Calculated properties

formula  space group  theory  shear elastic modulus [GPa]  Young's modulus [GPa]  transverse contraction ratio  ρ [g/cc]  bulk modulus (K) [GPa]  universal anisotropy factor A$_{U}$
CoIrMn$_{2}$Si$_{2}$Ti$_{2}$  P$\bar{4}$m2, #115  DFT (r2SCAN)  145  365  0.25  8.80  248  0.01
IrPd$_{5}$  Cmmm, #65  DFT (r2SCAN)  68.9  186  0.35  13.6  201  0.67